First-principles data

- V2SiO5 in Fddd, no. 70: r²SCAN+U energy above competing phases -17 meV/atom
- LiBaI3 in P2_1/m, no. 11: r2SCAN energy above competing phases 26 meV/atom
- tungsten(III) fluoride in Pm-3m, no. 221: r²SCAN+U+rVV10 energy above competing phases 57 meV/atom
- Li3BO3 in R3: r2SCAN energy above competing phases 71 meV/atom
- BeGaBS4 in I-4, no. 82: HSEsol energy above competing phases 26 meV/atom
- Ba2ScMoO6 in Fm-3m: PBE energy above competing phases -41 meV/atom
- K2LaS4Cl in I-42d, no. 122: r2SCAN energy above competing phases 53 meV/atom
- CoRuSb4 in C2/m, no. 12: r2SCAN energy above competing phases 30 meV/atom, states at Fermi level 0.068 per eV per atom
- Pr4Lu2O9 in C2/m, no. 12: r2SCAN energy above competing phases 21 meV/atom
- titanium(IV) oxide in Pbcn, no. 60: r2SCAN energy above competing phases 16 meV/atom
- Cs3Mn4Fe2Sb6 in C2/m: r2SCAN energy above competing phases 24 meV/atom, states at Fermi level 0.58 per eV per atom
- Cs4Ag2Te3 in C2/c, no. 15: r2SCAN energy above competing phases 14 meV/atom
- Rb3As7 in P-1, no. 2: r²SCAN+rVV10 energy above competing phases 10 meV/atom
- Cu2MgZrO4 in C2/m, no. 12: r²SCANh energy above competing phases 55 meV/atom
- BeScAlS4 in Pnma, no. 62: r²SCANh energy above competing phases 30 meV/atom
- LiCr2O4 in Pmc2_1, no. 26: r²SCAN+U energy above competing phases 11 meV/atom
- (SeS7)2(I2) in P-1, no. 2: r²SCAN+D4 energy above competing phases 23 meV/atom
- KSr2ScSe4 in Cmmm, no. 65: r2SCAN energy above competing phases 34 meV/atom
- Rb3ZnP2H in Cm: r2SCAN energy above competing phases 56 meV/atom
- Sr2Pb3F10 in R-3m: r²SCAN+rVV10 energy above competing phases 9 meV/atom
- Tl2HgGeTe4 in I-42m, no. 121: r²SCAN+rVV10 energy above competing phases -15 meV/atom
- Tl2MnS6 in R-3, no. 148: r2SCAN energy above competing phases 35 meV/atom
- V3Mn3B2C in P-62m: PBE energy above competing phases 2 meV/atom
- CsTlSr2Cl6 in I4/mmm: r2SCAN energy above competing phases 96 meV/atom